Calculated properties

Calculations on monoclinic AlInV16 in C2/m with r2SCAN meta-GGA yield a mean bond length at the Al site for 14-fold coordination of 2.854 Å and a mean bond length at the In site for 14-fold coordination of 2.881 Å.